We ran r²SCAN+U on CsMnVF₆ in Imma, no. 74 and found that its calculated band gap is 1.75 eV.
When AgBi₂Se₃Cl in P2₁/m, no. 11 is calculated with HSE06, the calculated band gap is 1.10 eV.
We ran HSE06 on In₅SnSb₃Te in P1, no. 1 and found that its calculated band gap is 0.30 eV.
We ran HSE06 on RaSiO₃ in Pm3̄m, no. 221 and found that its calculated band gap is 1.83 eV.
We ran DD-RSH-CAM with spin-orbit coupling on tetragonal lanthanum oxyfluoride and found that its calculated band gap is 8.06 eV.
When ZrSe2S in P21/m is calculated with HSE06, the calculated band gap is 1.28 eV.
When BaLa₂Ru in Pmmn, no. 59 is calculated with r2SCAN, the calculated band gap is 0.00 eV.
When lithium metaarsenate (LiAsO₃) in R3c, no. 161 (spin-restricted) is calculated with HSE06, the calculated band gap is 3.53 eV.